Computed values

Within harmonic transition-state theory on optB88-vdW//rev-vdW-DF2, the reaction Mo(CO)6* → Mo(CO)5* + CO* on Si-terminated tetragonal MoSi2(112) precovered with 15.7 Si per nm² (1.65 nm² cell) (remark: the same calculation in rev-vdW-DF2 missed its lab check on clean surfaces' barriers; the surface itself rearranges; the layer rearranges into a lower form than its reference; the barrier may be far too high, as the path may not begin at the reactant's lowest pose; the search may have missed a lower arrangement of the layer; the layer is metastable; the barrier may be far too high, as the top wasn't joined to the reactant; no saddle, as the path falls straight to the products) is found to have a 200 °C forward rate constant, log10(k/s⁻¹) of 6.0, a 300 °C forward rate constant, log10(k/s⁻¹) of 7.1, a 400 °C forward rate constant, log10(k/s⁻¹) of 7.8 and a log10 k_b (s⁻¹ per site, unit coverages) at 300 °C of 3.7.
the gas-phase dissociative electron attachment e⁻ + TaMe3 → TaMe2 + CH3⁻ was studied in PBE0-D3(BJ)//ωB97X-D3(BJ) (remark: not checked against measurements; a ground state's spin is unsure), where its thermochemical threshold at 0 K equals 3.18 eV.
A Ga atom (neighbours O at 1.81, 1.88, 1.88 and 1.91 Å; nearest metal Ga at 3.08 Å; 4.9 Å from the defect) at an O vacancy (charge +1; the missing O was bonded to 3 Ga; nearest metals Ga at 1.7 Å, Ga at 1.9 Å, Ga at 2.6 Å, Zn at 3.4 Å and Ga at 3.4 Å) in amorphous 1:4:1 indium-gallium-zinc oxide was studied in HSE06 on r2SCAN geometries (remark: not checked against measurements; a learned potential made the glass; this method's Ga and In couplings were 30 to 70% too small in two measured radicals; the isotropic part lacks core polarization; this form is never the stable one in HSE06), where its Fermi contact term of the ⁶⁹Ga nucleus equals 21.2 MHz, its principal hyperfine parameter A_ii(⁶⁹Ga), smallest by absolute value equals 19.9 MHz, its ⁶⁹Ga hyperfine principal value (intermediate in magnitude) equals 20.1 MHz and its largest-magnitude ⁶⁹Ga A-tensor principal component equals 23.4 MHz.
An ordered monolayer of the silanetriol C2H8O3Si (O-H* + R-Si(OH)3 → O-Si(OH)2R* + H2O, R = ethyl) on α-quartz SiO2(0001) with 9.7 geminal silanols per nm² was studied in rev-vdW-DF2 (remark: not checked against measurements; the silanes aren't cross-linked; a small difference, which magnifies errors), where its grafting energy per additional molecule between grafting densities of 3.25 and 4.87 nm⁻² (negative = favourable) equals -0.4 eV.
Within r2SCAN meta-GGA, an In atom (bonded to 4 O; to 5 O without the defect; 3.34 Å from the defect) at an O vacancy (charge +2; the missing O was bonded to 3 In; nearest metals In at 2.1 Å, In at 2.5 Å, In at 3.3 Å, In at 3.4 Å and In at 3.5 Å) in In2O3 in the amorphous phase (remark: not checked against measurements; a learned potential made the glass; includes a lasting rearrangement of the glass; without the cell's charged background, about 0.2 eV higher per unit of positive charge; with the core hole its sign may differ) is found to have an initial-state indium 1s core-electron binding energy minus its mean value in the film without defects of 0.24 eV and an initial-state In 1s core-level binding energy shift relative to the same atom in the defect-free structure of 0.42 eV.
Within DFT (PBEsol), the band of the bend of GeH bonded to Ge and two Si (mixed with the bend of GeH bonded to three Si; 2 modes per cell) at the reacting site before the step Si-H* + MoO2Cl2 → Si-MoO2Cl* + HCl on H-passivated Si0.5Ge0.5(100)-2×1 surface with one H atom per dimer atom (1.2 nm² surface cell) (remark: not checked against measurements; one random arrangement of the alloy) is found to have an out-of-plane IR intensity per cell of 0.0 km/mol.
Within r2SCAN+rVV10 on r2SCAN geometries, an extra Cu atom in borophosphosilicate glass with 3 B and 2 P per 14 Si (averaged over cells with only the lowest-energy site of each counted) (remark: not checked against measurements; the glass is a bond-switching model) is found to have an E(2+/+) - E_VBM of 0.24 eV and an E(+/−) - E_VBM of 3.84 eV.
gaseous Ta2Cl10 in the saturated vapor over solid Ta2Cl10 (molecular crystal, space group C2/m, 3 formula units per primitive cell) was studied in PBE0-D4//rev-vdW-DF2 (remark: the same calculation in rev-vdW-DF2 missed its lab check on differences between like compounds; melting and decomposition are ignored), where its vapour-phase mole fraction at the temperature where the vapour pressure reaches 1 Torr equals 0.00016.
Within PBE0-D3(BJ)//ωB97X-D3(BJ), dissociative electron ionisation of an isolated FeO molecule (products: Fe, O⁺, 2 e⁻) (remark: not checked against measurements) is found to have a thermochemical threshold at 0 K of 17.96 eV.
wurtzite GaN doped with 16.7% Sc on the cation sites ((0001) film, 0% epitaxial strain, one Ga40Sc8N48 SQS supercell) was studied in r2SCAN meta-GGA (remark: not checked against measurements), where its piezoelectrically stiffened longitudinal sound velocity along the c axis equals 7.59 km/s.
In the lab, TiC (Fm-3m) shows a formation enthalpy of -183.8 kJ/mol (face-centred cubic, 298 K). Within r2SCAN meta-GGA, TiC (titanium(IV) carbide) (No. 225) is found to have a formation energy of -1.0 eV atom⁻¹.
The B step (close-packed, with a triangular microfacet) on the (111) surface of CoSi2 (fluorite structure, unreconstructed, terrace ending in a whole Si-Co-Si layer, one layer high, from the vicinal (331) surface with terraces 7.6 Å wide, second lowest-energy edge termination in PBEsol at midway chemical potentials, whose least coordinated atom is Si with 4 neighbours, with 1 more Si atom per period than the crystal and its terraces would have, for the Co atom with 6 neighbours within 2.76 Å) was studied in DFT (PBEsol), where its outward displacement from the bulk position normal to the vicinal surface equals 0.02 Å, its average bond length change relative to bulk equals 0.1 % and its centre of gravity of the occupied d states referenced to the Fermi energy equals -1.91 eV.
Interstitial P in Rh (Fm-3m) was studied in DFT (PBEsol) (remark: not checked against measurements), where its formation energy relative to the most stable P site equals 1.37 eV.
Within one-shot HSE06 on r2SCAN+rVV10 orbitals and geometries, a free-standing (-101) film of 8 cation layers cut from monoclinic (P21/c) HfO2 (with 3 × (O replaced by NH) on each face per 35 Å² cell) (remark: not checked against measurements; sensitive to the arrangement of H; the k-mesh can miss a band edge) is found to have an energy from the valence band maximum to the vacuum level (average of both surfaces) of 5.36 eV, an average electron affinity (EA) of the top and bottom surfaces of 0.73 eV and a theoretical band gap E_g (counting any surface states) of 4.6 eV.
transfer of the cyclo-CCHCHCHCH ligand from the Ni adatom of Ni(cyclo-CCHCHCHCH)* to the Ni(111) surface was studied in optB88-vdW//rev-vdW-DF2 (remark: this method puts whole depositions too far uphill), where its surface reaction energy ΔE, each adsorbate in its own cell equals 0.77 eV.
Within rev-vdW-DF2, the reaction PtF6(g) + 5/4 Si2H6(g) → PtSi(s) + 3/2 SiF4(g) + 15/4 H2(g) (remark: this method missed its lab check, putting depositions too far uphill) is found to have a ΔE_elec of reaction of -17.95 eV, a reaction free energy ΔG(T = 200 °C, p_i = 1 bar for each gas) of -19.42 eV, a reaction free energy ΔG(T = 300 °C, p_i = 1 bar for each gas) of -19.70 eV and a reaction free energy ΔG(T = 400 °C, p_i = 1 bar for each gas) of -19.98 eV.